* ZrTi4TaN8 in Amm2, v_N× defect, N-rich: DFT (r2SCAN) formation energy 2.38 eV
* C14 SrMg2 in P63/mmc, v_Sr× defect, Sr-rich: DFT (r2SCAN) formation energy 1.66 eV
* MgSc2Zr4O12 in P-1, v_O× defect, O-rich: DFT (r2SCAN) formation energy 6.51 eV
* YNbN2 in P63/mmc, v_N× defect, N-rich: DFT (r2SCAN) formation energy 4.26 eV
* Ag2ZnSiO4 in Pc, v_O× defect, O-rich: hybrid DFT (HSE06) formation energy 3.74 eV
* Ca2ZrO4 in Pbam, v_O× defect, O-rich: DFT (r2SCAN) formation energy 7.01 eV
* double perovskite Ba2ZnOsO6, v_O× defect, O-rich: DFT (r2SCAN) formation energy 3.16 eV
* ZrSnO4 in Cmmm, neutral O vacancy, O-rich: DFT (r2SCAN) formation energy 4.82 eV
* CuGePS in Pmn21, v_Cu× defect, Cu-rich: DFT (r2SCAN) formation energy 0.63 eV
* Ag2AsSe3 in Imm2, v_Ag× defect, Ag-rich: r²SCAN+rVV10 formation energy 0.68 eV
* Na2SiO3 in Cmc21, v_Si× defect, Si-rich: DFT (r2SCAN) formation energy 12.67 eV
* Ag2HgSnTe4 in I-4, v_Ag× defect, Ag-rich: r²SCAN+rVV10 formation energy 0.18 eV
* CuCd2GaTe4 in I-4, neutral Cu vacancy, Cu-rich: DFT (r2SCAN) formation energy 0.39 eV
* PbS in Cmcm, neutral S vacancy, S-rich: HSE06+D3 formation energy 2.45 eV
* La2O2Te in I4/mmm, neutral La vacancy, La-rich: DFT (r2SCAN) formation energy 9.61 eV
* GaIr2O6 in P321, v_O× defect, O-rich: DFT (r2SCAN) formation energy 3.60 eV